Crystal  Space group  Case  observed  Functional  Remark  Mean electron mass [m_e]
C6H6S6  P21/c  -  -  optPBE-vdW  -  1.54
Be5STe4  Imm2  -  -  DFT (r2SCAN)  -  0.39
F6HfLiRb  P312  -  -  DFT (r2SCAN)  -  0.63
BaHfO8Sb2  C2/m  -1.5% equibiaxial strain in (001)  -  hybrid DFT (HSE06)  -  0.48
C4H12Br6O4Ta2  P-1  -3% equibiaxial strain in (001)  -  rVV10  doubtful  4.74
B2NP  I-42d  -  -  WC  -  0.34
β-acetonitrile (C2H3N)  -  -  -  HSE06+D3  -  1.25
LaBi2O4Cl  P4/mmm  +1% biaxial strain in the (001) plane, other dimensions held  -  vdW-DF-C09  -  0.28
Al4InPSb4  I-4  -  -  DFT (r2SCAN)  -  0.31
C6H6N2O2Te  P-1  -  -  AK13  -  3.06
As4CaCdGe2  P1  -  -  hybrid DFT (HSE06)  -  0.12
AgAuLa2O4  P-1  -1% axial strain in the [010] direction  -  r2SCAN-L  -  0.65
Li2O  Pnma  -  -  DFT (PBEsol)  -  0.79
4H-CGe  -  -3% axial strain in the [0001] direction  -  GFN1-xTB (tight binding)  -  0.37
BaO3Ti  P3m1  -  BaO3Ti (P4mm): electron mass = 6.5 m_e (n-type)  DFT (r2SCAN)  -  1.63
CdH10K6Zn  I-42m  +2% equibiaxial strain in (001)  -  DFT (PBEsol)  -  0.61
anorpiment (As2S3)  -  pressure: 0.5 GPa  -  r2SCAN+D3(BJ)  -  0.75
Mg3ZnS4  P-43m  -  -  HLE16  -  0.35
F2I2Os  Cmmm  -  -  r2SCAN+rVV10  doubtful  1.94
LaMg2O6Ta  R-3  -  -  DFT (r2SCAN)  doubtful  1.57
Mg4O7Zn3  R-3m  -3% equibiaxial strain in (0001)  -  DFT-LDA  -  0.33
Ca4MgTe5  R-3m  -  -  DFT (r2SCAN)  -  0.40
S3Se4Zn7  Imm2  -0.5% equibiaxial strain in (001)  -  DFT (PBEsol)  -  0.12
TiGeO4  Cm  -  -  DFT (r2SCAN)  doubtful: two programs disagree under PBEsol  4.45
AlAs2Ga2P  Imm2  -  -  DFT (PBEsol)  doubtful  0.08
C8Si5Ti3  P3m1  using the Zr3Si5C8 cell parameters  -  SCAN  -  1.30
Cl4Sb4Se3Te  P3m1  -  -  r2SCAN+D3(BJ)  -  0.27
AlIn2N3  P3m1  +0.5% axial strain in the [0001] direction  -  LAK  -  0.13
AlAuS2  P42/m  -  -  TASK  -  0.70
C32H22Br2O2  P-1  -  -  HISS  doubtful  2.35
YOCl  Pmmn  -  -  HSE06+D3  -  0.88
Zn5HgTe6  P1  -  -  DFT (r2SCAN)  -  0.07